gas-phase reaction ReCp(CO)2(PF3) → ReCp(CO)2 + PF3 by PBE0-D3(BJ) => interatomic distance from rhenium to the phosphorus atom of the leaving ligand in the reactant 2.209 Å, total Wiberg-Mayer bond order to the leaving ligand 0.95, reciprocal of the compliance constant of the bond that breaks 317 N/m, Bader fragment charge of the leaving ligand before dissociation -0.09 e, electronic dissociation energy to unrelaxed fragments 318 kJ/mol
gas-phase dissociative electron attachment e⁻ + Se(NMe2)(OH) → Se(NMe2)⁻ + OH by PBE0-D3(BJ)//ωB97X-D3(BJ) (remark: not checked against measurements) => minimum energy thermochemically required for the reaction at 0 K 1.18 eV
OH adsorbed on Mo(110) with an F precoverage of 10.7 nm⁻², periodic surface cell of 1.12 square nanometres by r²SCAN+rVV10//rev-vdW-DF2 (remark: the same calculation in rev-vdW-DF2 missed its lab check on clean surfaces; the layer has a lower arrangement that the search missed) => reaction energy of formation from gaseous H2O and gaseous H2 -1.53 eV, E_ads − E_ads(clean surface), positive if weaker 0.03 eV
gaseous Sn(iPr)Cl3 by PBE0-D3(BJ) => d(Sn-C), centre to ligand 2.149 Å, d(Sn-Cl), centre to ligand 2.320 Å, central Sn atomic charge from intrinsic atomic orbitals 1.24 e, QTAIM atomic charge q(Sn) at the central atom 1.88 e